Computed values

Formula & Space group & Theory & B0 [GPa] & lab value \\
\hline
SrMg4Cu & Pmma, No. 51 & r2SCAN & 36 & - \\
SiO2 & Cmcm, No. 63 & r2SCAN & 126 & SiO2 (amorphous, fused silica): bulk modulus 36.6 GPa \\
LaTaIr2Al & I-4m2, No. 119 & r2SCAN & 156 & - \\
Cu2Co(AsO4)2 & P-1 & r2SCAN+U & 69 & - \\